When CoPt2Ni (P2/m, #10) ((001) biaxial strain, ε = +2.4%) is calculated with EAM (force field) (remark: without LO-TO splitting), the maximum zone-center phonon frequency (no LO-TO splitting) is 239 cm⁻¹. When ordered PtSe0.5S0.5 (Fmmm, #69) (under uniaxial strain of -2.25% in the [100] direction, other dimensions fixed) is calculated with rev-vdW-DF2 (remark: without LO-TO splitting), the maximum zone-center phonon frequency (no LO-TO splitting) is 396 cm⁻¹. When SrCaPt2Ga (Imm2) is calculated with SevenNet-0 (machine-learned potential) (remark: without LO-TO splitting), the maximum zone-center phonon frequency (no LO-TO splitting) is 174 cm⁻¹. We ran DFT (PBEsol) on CaPtGaAl2 (I4mm, #107) (remark: without LO-TO splitting) and found that its maximum zone-center phonon frequency (no LO-TO splitting) is 321 cm⁻¹. When LuNbO4 (C2/m) is calculated with r2SCAN meta-GGA (remark: without LO-TO splitting), the maximum zone-center phonon frequency (no LO-TO splitting) is 859 cm⁻¹. When BaSrCa2O2Se2 (P3m1) is calculated with r2SCAN meta-GGA (remark: without LO-TO splitting), the maximum zone-center phonon frequency (no LO-TO splitting) is 553 cm⁻¹. We ran EAM (force field) on ordered W0.8Mo0.2 (Fmmm, #69) (+2.4% axial strain in the [010] direction) (remark: without LO-TO splitting) and found that its maximum zone-center phonon frequency (no LO-TO splitting) is 256 cm⁻¹. When ordered InAs0.25Sb0.75 (Pmm2, #25) ((001) biaxial strain, ε∥ = +2%, ε⊥ = 0) is calculated with DFT (PBEsol) (remark: without LO-TO splitting), the maximum zone-center phonon frequency (no LO-TO splitting) is 190 cm⁻¹. When RbCl2 (I4/mmm, #139) is calculated with r2SCAN meta-GGA (remark: without LO-TO splitting), the maximum zone-center phonon frequency (no LO-TO splitting) is 356 cm⁻¹. We ran SevenNet-l3i5 (machine-learned potential) on CoNiW2As4 (P-3m1, #164) (using the CoNiW2P4 cell parameters) (remark: without LO-TO splitting) and found that its maximum zone-center phonon frequency (no LO-TO splitting) is 292 cm⁻¹. When GaAl3N3As (P3m1, #156) ((0001) biaxial strain, ε = -2.4%) is calculated with N12 (remark: without LO-TO splitting), the maximum zone-center phonon frequency (no LO-TO splitting) is 730 cm⁻¹. When beta-BaZrP2O8 is calculated with DFT (PBEsol) (remark: without LO-TO splitting), the maximum zone-center phonon frequency (no LO-TO splitting) is 1171 cm⁻¹.